First-principles data

diffusion of the N self-interstitial along the (10-13) twin boundary in WC-type TaN was studied in PBEsol (remark: not checked against measurements), where its segregation energy referenced to the identical defect in bulk TaN (negative values favor segregation) equals -4.42 eV.